Calculated properties

- bare Cu(111) versus amorphous SiO2 with 4.1 OH per nm², initial uptake of trichloro(cyclopentadienyl)hafnium after the inhibitor (dimethylamino)trimethylsilane (100 Pa; a full layer wherever it stays), precursor at 10 Pa: transition-state theory on rev-vdW-DF2//r²SCAN+rVV10 (no better than guessing on published processes) (remark: this method missed its lab check on sticking probabilities; first steps on ideal surfaces, not a film's selectivity; one patch of a glass that a learned potential made; the limits are for a further step that takes 1 s or no time; the slab has a lower form; this approach missed its lab check on selectivity; uptake on SiO2 may be too high) lower bound on the base-10 logarithm of the uptake rate on Cu(111) relative to SiO$_2$ at 150 °C 15.3, lower bound on the base-10 logarithm of the uptake rate on Cu(111) relative to SiO$_2$ at 250 °C 10.2, upper end of the range of log10(rate on Cu(111) / rate on SiO$_2$) for uptake at 150 °C 24.8, upper end of the range of log10(rate on Cu(111) / rate on SiO$_2$) for uptake at 250 °C 20.7